Simulation summary

| crystal | space group | case | method | remark | result |
|---|---|---|---|---|---|
| loss of Cl⁻ from gaseous ScFCl2⁻ to give ScFCl | - | - | ωB97M-V//ωB97X-D3(BJ) | not checked against measurements | 0 K dissociation energy 3.19 eV |
| iPrOH adsorbed on bare AlN(10-10) | - | coverage 1.08 per nm², reacted: split into C3H7O (on Al) and H (on N), 1 O-H bond opened | RPBE-D3//r²SCAN+rVV10 | not checked against measurements; other products may be lower | reactive adsorption energy from the gas (negative if exothermic) -2.96 eV |
| rutile SnO2 | P42/mnm, #136 | carbon substitutional on oxygen (C_O), defect charge +4, off-center C resembling an interstitial next to a vacancy, scattering by free carriers excluded, mean over crystal directions | r²SCAN + T-matrix and Boltzmann transport | this method missed its lab check on dopants that give free carriers; the defect's scattering is probably a little low | lattice thermal conductivity κ_L (300 K, 1e17 defects/cm³) 47.0 W/m·K; lattice thermal conductivity at 300 K for a defect concentration of 1 × 10¹⁸ cm⁻³ 45.8 W/m·K; lattice thermal conductivity at 300 K for a defect concentration of 1 × 10¹⁹ cm⁻³ 37.8 W/m·K; lattice thermal conductivity (LTC) with 1 × 10^20 defects/cm^3 at T = 300 K 18.6 W/m·K; lattice thermal conductivity at 300 K for a defect concentration of 1 × 10²¹ cm⁻³ 5.98 W/m·K |
| a-Si3N4 surface bearing 4.3 NH2 groups and 4.3 NH groups per nm² | - | reaction N-[C4H8O]* + Hf(NEtMe)4 → N-Hf(NEtMe)3* + [C4H8O]NEtMe* (Hf(NEtMe)4 = tetrakis(ethylmethylamido)hafnium) at a full inhibitor layer of butanal (bound by butanal → C4H8O*; 0.9 per nm²), 1.16 nm² of surface per supercell | r²SCAN+rVV10 | not checked against measurements; an unconfirmed saddle; its edge-sharing tetrahedra may be unusually reactive; one patch of a glass that a learned potential made; the slab has a lower form | E_TS relative to the separated reactants 1.33 eV |